According to HSE06, Al on Hf's site next to Al on Hf's site in monoclinic HfO2 [P21/c] (net spin 1 μB at charge -1 and 0 μB at charge -2, in a metastable form at charge -1) (remark: one charge is never the lowest (negative U); the host also self-traps holes; from an extrapolated curve; such barriers missed their lab check, and real ones can be far lower) has a classical h⁺ capture barrier (CCD curve crossing, q_initial = -2) of 0.00 eV and a nonradiative hole capture barrier in the Marcus approximation, charge state -2 before capture of 0.01 eV. At the r2SCAN level, a Sb_La center in hexagonal La2O3 (spin-polarized, total moment 0 μB at charge state +2 and 1 μB at charge state +1, not the lowest-energy structure but a metastable one at charge state +2) (remark: one charge is never the lowest (negative U); the host also self-traps holes; such barriers missed their lab check, and real ones can be far lower) shows a classical h⁺ capture barrier (CCD curve crossing, q_initial = +1) of 0.00 eV and a nonradiative hole capture barrier in the Marcus approximation, charge state +1 before capture of 0.01 eV. At the HSE06 level, Ag on Al's site in wurtzite AlN [P63mc] (net spin 2 μB at charge 0 and 1 μB at charge -1) (remark: from an extrapolated curve; such barriers missed their lab check, and real ones can be far lower) shows a classical h⁺ capture barrier (CCD curve crossing, q_initial = -1) of 0.80 eV. At the r2SCAN level, C on As's site next to a vacancy of Ga in zinc-blende GaAs [F-43m] (net spin 0 μB at charge 0 and 1 μB at charge -1, in a metastable form at charge -1) (remark: the same atoms are lower as another defect; the pair isn't bound at some charges; one vibration describes it poorly; such barriers missed their lab check, and real ones can be far lower) shows an electron capture barrier Eb (classical, CCD, initial charge state q = 0) of 0.07 eV and a Marcus-theory energy barrier to electron capture, initial charge 0 of 0.05 eV. At the DD-r2SCAN level, the Sc_Hf-v_O complex in HfO4Zr [Pc, monoclinic] (O site, 2 Hf + 1 Zr neighbours at a mean 2.11 Å, net moment 1 μB at charge 0 and 0 μB at charge -1, metastable form at charge -1) (remark: such barriers missed their lab check, and real ones can be far lower) shows an electron capture barrier Eb (classical, CCD, initial charge state q = 0) of 0.12 eV and a Marcus-theory energy barrier to electron capture, initial charge 0 of 0.08 eV. According to HSE06, a F_i center in cubic CaF2 (μ_tot(q = 0) = 1 μB, μ_tot(q = -1) = 0 μB) (remark: from an extrapolated curve; such barriers missed their lab check, and real ones can be far lower) has a classical h⁺ capture barrier (CCD curve crossing, q_initial = -1) of 0.00 eV and a nonradiative hole capture barrier in the Marcus approximation, charge state -1 before capture of 0.02 eV. At the HSE06 level, the Mg_Si-H_i complex in β-N4Si3 (spin-polarized, total moment 1 μB at charge state 0 and 0 μB at charge state -1, not the lowest-energy structure but a metastable one at charge state 0) (remark: from an extrapolated curve; such barriers missed their lab check, and real ones can be far lower) shows a classical h⁺ capture barrier (CCD curve crossing, q_initial = -1) of 0.00 eV and a nonradiative hole capture barrier in the Marcus approximation, charge state -1 before capture of 0.01 eV. At the HSE06 level, vanadium (V, which isn't a vacancy) on Mg's site in MgO [Fm-3m] (net spin 1 μB at charge +2 and 2 μB at charge +1) (remark: from an extrapolated curve; such barriers missed their lab check, and real ones can be far lower) shows a classical h⁺ capture barrier (CCD curve crossing, q_initial = +1) of 0.07 eV.